hybrid DFT (HSE06) gives a vacancy of As next to a vacancy of Ga in zinc-blende GaAs [F-43m] (charge +1, spin 1/2, about Cs symmetry, nucleus: As with 4 Ga at 2.45 to 2.47 Å, 4.06 Å from the atom with the most spin) (remark: sensitive to the k-mesh; rough, as it's sensitive to the k-mesh) a quadrupole coupling constant e²qQ/h of ⁷⁵As of 11.3 MHz and an EFG asymmetry parameter η of 0.54.